Computed values

formula; symmetry; system; theory; remark; result
ZrRhCu2; I4/mmm; -; r2SCAN meta-GGA; -; "Tc assuming an effective Coulomb repulsion μ* of 0.10 0.00 K; Tc assuming an effective Coulomb repulsion μ* of 0.16 0.00 K"
eta-carbide W4Ni2C; -; -; r2SCAN meta-GGA; -; "per-axis rms displacement of W atoms from equilibrium at 298 K 0.053 Å; per-axis rms displacement of Ni atoms from equilibrium at 298 K 0.061 Å; per-axis rms displacement of C atoms from equilibrium at 298 K 0.060 Å"
InSe3; P1, #1; p-type conduction; HSE06 + spin-orbit coupling; -; "Seebeck coefficient α for a doping density of 1e+18/cm³ at room temperature 614 μV/K; Seebeck coefficient α for a doping density of 1e+19/cm³ at room temperature 417 μV/K; Seebeck coefficient α for a doping density of 1e+20/cm³ at room temperature 226 μV/K; Seebeck coefficient α for a doping density of 1e+21/cm³ at room temperature 86 μV/K"
HoAl3C3; P63/mmc; -; r2SCAN meta-GGA; "has imaginary modes; may be too low, without LO-TO splitting"; maximum phonon frequency 857 1/cm
SrFeF5; C2/c, #15; -; r²SCAN+U; -; "per-axis rms displacement of Sr atoms from equilibrium at 298 K 0.093 Å; per-axis rms displacement of Fe atoms from equilibrium at 298 K 0.087 Å; per-axis rms displacement of F atoms from equilibrium at 298 K 0.161 Å"
TiRuIrGa; F-43m; -; HSE06 + spin-orbit coupling; -; "300 K intrinsic carrier concentration 1.8e+15 per cm³; 600 K intrinsic carrier concentration 8e+17 per cm³; 900 K intrinsic carrier concentration 7.9e+18 per cm³"
NdNiC2; Amm2, #38; -; r2SCAN meta-GGA; -; "plasma energy ħω_p 3.2 eV; root mean square electron velocity on the Fermi surface 0.36 ×10⁶ m/s; ω_log 29 meV; Allen–Dynes root-mean-square phonon frequency ω2 46 meV; Eliashberg function moment 2∫ω α²F(ω) dω 1300 meV²; phonon energy at 50% of the integrated e-ph coupling strength λ 37 meV"
BaLa2ZnO5; I4/mcm, #140; at 300 K; r2SCAN meta-GGA; -; "cubic anharmonicity of the forces at classical thermal amplitudes as a percentage of the harmonic term 16; percent 4-phonon contribution to τ⁻¹ of heat-carrying phonons 10; percentage contribution of tunneling to thermal conductivity 19"
Sr2BiInS5; Cmc2_1, #36; -; r²SCAN and r²SCAN+rVV10; -; max. polar LO freq. 365 1/cm
CuInZrS3; Cmcm, #63; -; HSE06 + spin-orbit coupling; -; "intrinsic Seebeck coefficient at 600 K with DOS scattering 637 μV/K; intrinsic Seebeck coefficient at 900 K with DOS scattering 437 μV/K"
Y3AlO6; R-3; at 300 K; r2SCAN meta-GGA; -; "median mean free path of heat-carrying phonons 74 nm; median group velocity of heat-carrying phonons 3.6 km s⁻¹; median τ of heat-carrying phonons 17 ps"
MgSe2O5; Pbcn, #60; at 300 K; r2SCAN meta-GGA; -; "cubic anharmonicity of the forces at classical thermal amplitudes as a percentage of the harmonic term 15; percent 4-phonon contribution to τ⁻¹ of heat-carrying phonons 11; percentage contribution of tunneling to thermal conductivity 13"
Sr3Al2As4; C2/c, #15; p-type conduction; HSE06 + spin-orbit coupling; -; "Seebeck coefficient α for a doping density of 1e+18/cm³ at 900 K 548 μV/K; Seebeck coefficient α for a doping density of 1e+19/cm³ at 900 K 352 μV/K; Seebeck coefficient α for a doping density of 1e+20/cm³ at 900 K 172 μV/K; Seebeck coefficient α for a doping density of 1e+21/cm³ at 900 K 56 μV/K"
AlPO4; C2, #5; -; r2SCAN meta-GGA; -; "highest linear electro-optical (Pockels) coefficient 0.16 pm/V; largest product of the cubed refractive index and the Pockels coefficient 0.46 pm/V; largest n³r divided by the dielectric constant along the field 0.13 pm/V"
Eu(OH)I; C2/m, #12; -; r2SCAN meta-GGA; -; "maximum phonon frequency 3748 1/cm; frequency of the uppermost LO branch as q → 0 3748 1/cm; phonon band centre 518 1/cm; θD (from mean phonon frequency) 994 K; largest phonon band gap 3076 1/cm; phonon zero-point energy EZP 96.3 meV atom⁻¹"
Gd5Ru2O12; C2/m, #12; at 300 K; r2SCAN meta-GGA; -; "cubic anharmonicity of the forces at classical thermal amplitudes as a percentage of the harmonic term 15; percent 4-phonon contribution to τ⁻¹ of heat-carrying phonons 3; percentage contribution of tunneling to thermal conductivity 4"
MgFeRhO4; P4_122, #91; at 600 K; r²SCAN+U; -; "frequency at 50% cumulative lattice thermal conductivity 72 1/cm; frequency at 90% cumulative lattice thermal conductivity 124 1/cm"
KSb2; C2/m; at 300 K; r²SCAN+rVV10; -; "frequency at 50% cumulative lattice thermal conductivity 33 1/cm; frequency at 90% cumulative lattice thermal conductivity 89 1/cm"
stillwellite-type PrGeBO5; P31; -; r2SCAN meta-GGA; -; total (electronic + ionic) dielectric constant 10.4
Bi12NiO20; C2, #5; -; HSE06 hybrid DFT; -; "high-frequency dielectric constant 8.99; refractive index 3.00; birefringence δ 1.219; R (below Eg) 0.250; electronic polarizability 91.6 Å³ per formula unit"
UO3; P2_12_12_1, #19; at 300 K; r2SCAN meta-GGA; -; "cubic anharmonicity of the forces at classical thermal amplitudes as a percentage of the harmonic term 15; percent 4-phonon contribution to τ⁻¹ of heat-carrying phonons 5; percentage contribution of tunneling to thermal conductivity 9"
BaRhF5; P212121; at 300 K; r2SCAN meta-GGA; -; "lattice thermal conductivity κL 1.3 W/m·K; isotopically pure κph 1.3 W/m·K; lattice thermal conductivity including grain-boundary scattering (100 nm grains) 1.2 W/m·K; lattice thermal diffusivity 0.54 mm²/s; constant-volume volumetric heat capacity ρc_v 2.47 MJ/(m³ K); Cv-weighted anharmonic phonon linewidth as % of frequency 3.4"
MgSiS3; P2_1/m, #11; at 600 K; r²SCAN+rVV10; -; "frequency at 50% cumulative lattice thermal conductivity for 100 nm grains 79 1/cm; frequency at 90% cumulative lattice thermal conductivity for 100 nm grains 378 1/cm"
AgScSnS4; Imma, #74; -; HSE06 hybrid DFT; -; "high-frequency dielectric constant 6.94; refractive index 2.63; birefringence δ 0.025; R (below Eg) 0.202; electronic polarizability 24.7 Å³ per formula unit"
Dy2Al3Si2; C2/m, #12; -; r2SCAN meta-GGA; -; "dimensionless electron–phonon coupling (EPC) strength λ 0.28; proportion of the total e-ph coupling strength λ carried by the three lowest-lying branches 20 %; superconducting Tc without 4f moments 0.00 K; anisotropic-gap critical temperature with the 4f electrons treated as non-magnetic 0.00 K; renormalized Sommerfeld coefficient γ0(1 + λep) 5.6 mJ/(K² mol of formula units); total density of states at EF (spin up + spin down) 0.27 per eV per atom"
Ca2Pd3Ge; R-3m, #166; -; r2SCAN meta-GGA; -; "per-axis rms displacement of Ca atoms from equilibrium at 298 K 0.104 Å; per-axis rms displacement of Pd atoms from equilibrium at 298 K 0.090 Å; per-axis rms displacement of Ge atoms from equilibrium at 298 K 0.088 Å"
Na2Te; Fm-3m, #225; -; r²SCAN+rVV10; -; "per-axis rms displacement of Na atoms from equilibrium at 0 K 0.075 Å; per-axis rms displacement of Te atoms from equilibrium at 0 K 0.045 Å"
CaMgSi; Pnma, #62; electron transport; r²SCAN + spin-orbit coupling; The undoped crystal's own electrons and holes change the coefficient by 10 μV/K or more up to 10¹⁸ per cm³ at 300 K, up to 10²⁰ at 600 K and up to 10²⁰ at 900 K, and the second set's often at heavier doping and lower temperature too. Those values hang on the gap, and on giving electrons and holes the same relaxation time. r2SCAN usually makes a gap too narrow. HSE06 gives these bands a gap of 0.29 eV; "Seebeck coefficient α for a doping density of 1e+18/cm³ at 600 K -36 μV/K; Seebeck coefficient α for a doping density of 1e+19/cm³ at 600 K -134 μV/K; Seebeck coefficient α for a doping density of 1e+20/cm³ at 600 K -234 μV/K; Seebeck coefficient α for a doping density of 1e+21/cm³ at 600 K -95 μV/K"
TmAl3(BO3)4; R32; -; r2SCAN meta-GGA; signs depend on the cell's orientation; "r11 1.32 pm/V; r41 0.11 pm/V"
Ca2Hf7O16; R-3, #148; -; r2SCAN meta-GGA; -; "conduction-band Fröhlich electron–phonon coupling constant 5.82; hole Fröhlich coupling constant 5.30; binding energy of the hole polaron 436 meV; mean energy of the longitudinal polar phonons 76 meV"
MgCrTi(PO4)3; R3c, #161; -; r²SCAN+U and HSE06; signs depend on the cell's orientation; "piezoelectric coefficient d15 -2.1 pC/N; piezoelectric coefficient d22 0.4 pC/N; piezoelectric coefficient d31 -0.1 pC/N; piezoelectric coefficient d33 -0.4 pC/N"
AgAlTe2; Pmn2_1, #31; -; r²SCAN+rVV10; -; heat capacity per unit mass at constant volume and 298 K 0.242 J g⁻¹ K⁻¹